DFT results

Q: What does DFT (r2SCAN) give for the Co3Ga (102) surface (#123)?
A: The surface energy per unit area is 1.90 J/m^2.

Task: estimate the DFT (r2SCAN) result for the Tb6Al3Sb (110) surface (#26).
Answer: surface energy per unit area 1.09 J/m^2

Task: estimate the DFT (r2SCAN) result for the (100) surface of Ta2OsSi (P42/n).
Answer: surface energy per unit area 2.46 J/m^2

Q: What does r²SCAN+rVV10 give for the LiCr4Se5 (310) surface (#87)?
A: The surface energy per unit area is 0.62 J/m^2.

Task: estimate the DFT (r2SCAN) result for the Bi2Cd5O8 (001) surface (#139).
Answer: surface energy per unit area 0.38 J/m^2

Task: estimate the DFT (r2SCAN) result for the lanthanum orthoferrite (310) surface (#63).
Answer: surface energy per unit area 0.82 J/m^2

Task: estimate the DFT (r2SCAN) result for the Cs2SiAs2 (130) surface (#72).
Answer: surface energy per unit area 0.15 J/m^2

Task: estimate the DFT-PBEsol result for the Zn11Sn3Ge4Sb2Te10 (001) surface (#119).
Answer: surface energy per unit area 0.45 J/m^2